Computed values

| crystal | space group | system | method | remark | result |
|---|---|---|---|---|---|
| LaPdCd | P-62m, No. 189 | r2SCAN-optimized geometry | r2SCAN+SOC | - | ρλ along the a axis at constant λ 24.2 ×10⁻¹⁶ Ω m²; c-axis ρ₀λ figure of merit in the constant-mean-free-path approximation 12.1 ×10⁻¹⁶ Ω m²; product of bulk resistivity and electron mean free path ρ0λ (constant λ, conductivity averaged over directions) 18.1 ×10⁻¹⁶ Ω m² |
| SrAg2Si2 | I4/mmm | r2SCAN structure | PBEsol | - | ρλ along the a axis at constant λ 17.5 ×10⁻¹⁶ Ω m²; c-axis ρ₀λ figure of merit in the constant-mean-free-path approximation 12.5 ×10⁻¹⁶ Ω m²; product of bulk resistivity and electron mean free path ρ0λ (constant λ, conductivity averaged over directions) 15.4 ×10⁻¹⁶ Ω m² |
| Zr5Sn3P | P63/mcm, No. 193 | r2SCAN-optimized geometry | r2SCAN | - | ρλ along the a axis at constant λ 31.9 ×10⁻¹⁶ Ω m²; c-axis ρ₀λ figure of merit in the constant-mean-free-path approximation 17.2 ×10⁻¹⁶ Ω m²; product of bulk resistivity and electron mean free path ρ0λ (constant λ, conductivity averaged over directions) 24.8 ×10⁻¹⁶ Ω m² |
| PtHg4 | Im-3m, No. 229 | r2SCAN-optimized geometry | PBEsol | - | product of bulk resistivity and electron mean free path, ρ₀λ, for constant mean free path 32.5 ×10⁻¹⁶ Ω m² |
| D019 MgCd3 | P63/mmc, No. 194 | r2SCAN-optimized geometry | r2SCAN+SOC | - | ρλ along the a axis at constant λ 13.2 ×10⁻¹⁶ Ω m²; c-axis ρ₀λ figure of merit in the constant-mean-free-path approximation 12.6 ×10⁻¹⁶ Ω m²; product of bulk resistivity and electron mean free path ρ0λ (constant λ, conductivity averaged over directions) 13.0 ×10⁻¹⁶ Ω m² |
| osbornite (titanium nitride) | - | - | TASK | not checked against measurements | product of bulk resistivity and electron mean free path, ρ₀λ, for constant mean free path 6.00 ×10⁻¹⁶ Ω m² |
| Lu5Pt3 | P63/mcm, No. 193 | r2SCAN-optimized geometry | r2SCAN | - | ρλ along the a axis at constant λ 24.3 ×10⁻¹⁶ Ω m²; c-axis ρ₀λ figure of merit in the constant-mean-free-path approximation 12.5 ×10⁻¹⁶ Ω m²; product of bulk resistivity and electron mean free path ρ0λ (constant λ, conductivity averaged over directions) 18.5 ×10⁻¹⁶ Ω m² |
| MoAl4 | Cm, No. 8 | structure optimized with r2SCAN, axes chosen so that b > a > c | LAK | - | product of bulk resistivity and electron mean free path ρ0λ (constant λ, conductivity averaged over directions) 35.4 ×10⁻¹⁶ Ω m² |